DFT results

AuGaCl4 in C2/m, at 1 GPa; PBE+D3(BJ); unit-cell parameter a 11.39 Å; unit-cell parameter b 3.529 Å; lattice constant c 6.819 Å; calculated density 5.108 g/cc; average nearest-neighbour interatomic distance 2.435 Å; d_min(Cl–first shell) 2.331 Å
tetragonal Pb₃STe₂ in I4/mmm, no. 139, +2.4% uniaxial strain along [001]; GGA-PBEsol; unit-cell parameter a 4.443 Å; lattice constant c 19.21 Å; calculated density 7.959 g/cc; average nearest-neighbour interatomic distance 3.059 Å; d_min(Te–first shell) 3.154 Å; distance from Te to its farthest first-shell neighbor 3.388 Å
Cu2TaNbO6 in R32; DFT-LDA; unit-cell parameter a 5.114 Å; lattice constant c 28.32 Å; calculated density 7.720 g/cc; average nearest-neighbour interatomic distance 1.944 Å
PrBiTe2Cl2 in P4mm, +1% uniaxial strain along [110]; PBE+D3(BJ); unit-cell parameter a 4.483 Å; lattice constant c 8.220 Å; calculated density 6.794 g/cc; average nearest-neighbour interatomic distance 2.922 Å; d_min(Bi–first shell) 2.941 Å; distance from Bi to its farthest first-shell neighbor 3.309 Å